Computed values

Sc4Ir3Pd (P4/mmm) by r²SCAN → bulk modulus 165 GPa
LiSn2IBr4 (C2/m) by r2SCAN+rVV10 → calculated Eg 2.59 eV